r2SCAN+rVV10 gives the reaction Si-CH3 + H2 → Si-H + CH4 of one molecule with one Si-CH3 bond in p-OSG (SiCOH) with 2 CH3 per 3 Si (cell composition Si<sub>27</sub>C<sub>18</sub>O<sub>45</sub>H<sub>54</sub>) (site selected as typical, Si–C distance 1.84 Å, first shell of 3 O and 1 C for the attacked Si, 3 H and 1 Si for the leaving C, Si–C–neighbor angles 111°, 111°, 111°) (remark: this method missed its lab check on reaction energies; the glass is a bond-switching model) a reaction energy (from the free gas and the empty glass, with the by-product removed to the gas, negative if favourable) of 0.01 eV.
rev-vdW-DF2 predicts that the reaction Al(CH3)(Cp)* → Al(Cp)* + CH3* on Al/Sc-terminated Al3Sc(111) (remark: this method puts whole depositions too far uphill) has a reaction energy (each species adsorbed separately) of -0.03 eV.
RPBE//rev-vdW-DF2 gives the reaction HF* → F* + H* on Si-terminated NbSi2(10-12) (remark: not checked against measurements) a reaction energy (each species adsorbed separately) of -1.21 eV.
RPBE//r2SCAN+rVV10 predicts that the reaction Br* + H* → HBr(g) (recombinative desorption) at an atom of a step's edge and the lower terrace's nearest (C-Br and Si-H) on otherwise H-covered 4H-SiC(0001) with bilayer steps (2.62 nm² cell) (remark: not checked against measurements; a state with two lone dangling bonds may have a lower, spin-polarized form) has a reaction energy (to the separated products) of 1.91 eV.
rev-vdW-DF2 gives the reaction Hf(NH)I2* → HfI2* + NH* on Hf/N-terminated HfN(100) (remark: this method puts whole depositions too far uphill; the program warned about an electronic state) a reaction energy (each species adsorbed separately) of 1.63 eV.
HSE06-D3(BJ)//r2SCAN+rVV10 predicts that the reaction O-H* + BuCCH → O-(BuCCH·H)* (BuCCH = 1-hexyne) on a-Al<sub>2</sub>O<sub>3</sub> with a surface OH coverage of 7.2 per nm² (surface cell area 1.11 nm²) (remark: not checked against measurements; includes a surface proton's move; one patch of a glass that a learned potential made; other bonds change too; the slab has a lower form) has a reaction energy (from the separated reactants to the adsorbed products) of -0.96 eV.
rev-vdW-DF2 gives Al–Cl bond cleavage (Al(N(CH<sub>3</sub>)<sub>2</sub>)3Cl* → Al(N(CH<sub>3</sub>)<sub>2</sub>)3* + Cl*) on the Al termination of γ-TiAl(110) (remark: this method puts whole depositions too far uphill) a reaction energy (each species adsorbed separately) of 0.12 eV.
PBE0-D3(BJ) on r2SCAN+rVV10 geometries gives the reaction Si-Si + HF → Si-F + H-Si of one molecule with one Si-Si bond in amorphous Si<sub>40</sub>C<sub>44</sub>H<sub>60</sub> (SiC:H, [H] = 42 at.%) (for cleavage of one typical 2.21 Å bond between the Si under attack (bound to 1 H, 2 C, 1 Si) and the departing Si (bound to 3 C, 1 Si, at 88°, 100° and 115° to that bond)) (remark: the same calculation in r2SCAN+rVV10 missed its lab check on reaction energies; the glass is a bond-switching model; other bonds change too; the attacked bond doesn't fully break) a reaction energy (from the free gas and the empty glass, negative if favourable) of -0.04 eV.
RPBE//rev-vdW-DF2 gives SiBr(CH<sub>3</sub>)<sub>3</sub>* dissociation to Si(CH<sub>3</sub>)<sub>3</sub>* + Br* at the (110) surface of molybdenum (remark: not checked against measurements) a reaction energy (each species adsorbed separately) of -1.23 eV.
RPBE//rev-vdW-DF2 predicts that O<sub>2</sub>_ad → 2 O_ad on Rh(211) (remark: not checked against measurements) has a reaction energy (each species adsorbed separately) of -2.34 eV.
r2SCAN+rVV10 gives the etch step (*O)3SiF + H2O(g) + H2O(g) → (*O)2SiF(OH) + *OH + H2O(g) (H2O breaking the Si-O back bond, with a second H2O as the proton's relay) on a-SiO<sub>2</sub> surface with OH coverage of 4.1 nm⁻² (Si site with initial bond lengths Si-F 1.58 Å and Si-O 1.60, 1.61, 1.63 Å, breaking the 1.61 Å bond, 1.45 nm² cell) (remark: not checked against measurements; one patch of a glass that a learned potential made; one site of one small amorphous model; other bonds change too; the reference surface relaxed to a lower form; the surface is metastable, as it has a lower form) a reaction energy (from the separated reactants to the separated products) of -1.34 eV, a reaction energy (from the separated reactants to the adsorbed products, before desorption) of -1.90 eV and a desorption energy of the gaseous product of 0.56 eV.
r2SCAN+rVV10//rev-vdW-DF2 predicts that the reaction cyclo[C(CH2CH3)(SiH2)CHCHCHCH]* → (EtCp)* + SiH2* on Ni/Si-terminated NiSi(010) (axes b < a < c) (remark: not checked against measurements) has a reaction energy (each species adsorbed separately) of -0.64 eV.
rev-vdW-DF2//r2SCAN+rVV10 gives the reaction HfCpCl3 → Hf(C5H5)Cl2* + Cl* (HfCpCl3 = trichloro(cyclopentadienyl)hafnium) at a full inhibitor layer of acetic acid (bound by AcOH → C2H3O2* + ½ H2; 7.4 per nm²), less one molecule per cell, on bare W(110) (1.48 nm² cell) (remark: not checked against measurements; a product has no bond to the surface, and might desorb; the inhibitors move aside, over an unknown barrier) a reaction energy (from the separated reactants to the adsorbed products) of 1.48 eV.
optB88-vdW//rev-vdW-DF2 predicts that the reaction AlH2F* → AlHF* + H* on Al/Rh-terminated RhAl(110) (remark: this method puts whole depositions too far uphill; a bond is so stretched that an adsorbate may be little more than its pieces) has a reaction energy (each species adsorbed separately) of -0.16 eV.
r2SCAN+rVV10//rev-vdW-DF2 gives the dissociation step *CH2CNC → *CH2C + *CN on the (111) facet of Ir (remark: not checked against measurements) a reaction energy (each species adsorbed separately) of -0.51 eV.
r2SCAN+rVV10//rev-vdW-DF2 gives the reaction PF3* → PF2* + F* on Al/Ir-terminated IrAl(110) (remark: not checked against measurements) a reaction energy (each species adsorbed separately) of 0.01 eV.